{"compound": "triclinic In4AlGa3P4As4", "space_group": "P1, no. 1", "method": "PET-OMat-S (machine-learned potential)", "isotropic aggregate VP [km/s]": 4.768, "transverse elastic wave velocity in the polycrystal [km/s]": 2.714, "θD from elastic constants [K]": 307.2}
{"compound": "monoclinic In2GaPAs2 (010)", "space_group": "Cm, no. 8", "system": "6.2 Å thick film", "method": "PBE0@PBE", "calculated direct gap Eg,dir [eV]": 2.167}
{"compound": "L11 NiCu", "space_group": "R-3m, no. 166", "method": "optB86b-vdW", "mean Fermi speed [10⁵ m/s]": 3.615}
{"compound": "hexagonal BP", "space_group": "P63/mmc, no. 194", "system": "2D sheet, 2 ML", "method": "DFT-LDA", "remark": "doubtful: the gap is so narrow that the bands may be inverted", "average electron effective mass [mₑ]": 0.05}